a free-standing (101) film of 6 cation layers cut from anatase (I41/amd) TiO2, 2×1 cell, bare, doped with 1 Ca for Ti and 1 O vacancy per 39 Å² cell, dopants in the outermost cation layer; one-shot HSE06 on r2SCAN+rVV10 orbitals and geometries (remark: not checked against measurements); solution energy (taking up rock-salt CaO and giving off rutile TiO2) 0.300 eV per Ca